First-principles data

Within MACE-MPA-0 (machine-learned potential), an indium dopant on a zinc site in cubic Laves phase HfZn$_{2}$ (1 in 16) is found to have a substitutional energy of 0.37 eV.

Within SevenNet-l3i5 (machine-learned potential), a fluorine dopant on an oxygen site (next to 5 Mg and 1 Zn) in Mg$_{5}$O$_{6}$Zn in #12 (1 in 12) is found to have a substitutional energy of 1.24 eV.